First-principles data

Ni3Si [Pm-3m] by MACE-MPA-0 (machine-learned potential) → cell volume per atom 10.8 Å³ per atom
Ca2PdAu [No. 11], (010) surface, 6.7 Å film by WC → electron work function 2.73 eV
TiMnO4 [No. 13], neutral Mn-on-Ti antisite defect (Mn_Ti), 24-atom cell, from the pure elements by HSE06 hybrid DFT (remark: not the ground state; doubtful: it includes the strain energy of another functional's geometry) → formation energy 4.88 eV
Ti4Nb2CN5 [C2/m] by HSE06 hybrid DFT → D(E) averaged from about 0.4 eV below to about 0.4 eV above E_F 0.304 states/eV per atom
Ca3Mg4Y2, thin (0001)-oriented layer, about 10 Å thick (on the ordered crystal's own axes), with Ba for the outermost Ca by PBEsol+SOC → calculated band gap 0.00 eV
Ba2HfFeO6 [No. 225] by HSE06 hybrid DFT → D(E) averaged from about 0.4 eV below to about 0.4 eV above E_F 0.129 states/eV per atom, spin polarisation in the vicinity of the Fermi level 99.47 %, highest spin magnetic moment among all atomic sites 3.780 μB
Na5H4F [No. 12], (100) surface, 9.7 Å film by MS-B86bl → valence band maximum below the vacuum level 3.85 eV
RbNbCl6 [R-3m], S substituting for Cl, 1 in 24 by DD-r²SCANH (remark: doubtful) → calculated width of the largest electronic gap close to E_F 2.865 eV
Zn2HgS3 [No. 1] by PET-MAD-S 1.6+D3(BJ) (machine-learned potential) → Voigt–Reuss–Hill shear modulus 29.56 GPa, aggregate Young's modulus Y (VRH) 77.09 GPa, ω_max(Γ) of the simulation cell 361.0 cm-1, polycrystalline Poisson's ratio ν (Hill average) 0.304, v_L (polycrystal) 4.134 km/s, transverse wave speed c_T in a polycrystalline solid 2.194 km/s
CdWSe4 [No. 30] by DFT (PBEsol) → reflectivity R(λ = 589 nm) 49.08 %, optical constant n at 589 nm 2.503, imaginary part of the refractive index at 589 nm 2.718, optical constant n at 193 nm 1.795, imaginary part of the refractive index at 193 nm 1.795
Mg2ScZn [No. 216], neutral vacancy on the Mg sublattice (V_Mg) (next to 4 Mg and 4 Sc), 32-atom cell, from the pure elements by HSE06 hybrid DFT (remark: doubtful: it includes the strain energy of another functional's geometry) → formation energy -0.17 eV
ScTi2Zn6 [P6/mmm], (10-10) surface, 12.7 Å film by r2SCAN meta-GGA → avg. NN distance r_NN 2.598 Å, film thickness (nucleus to nucleus) 10.99 Å, minimum interatomic distance 2.410 Å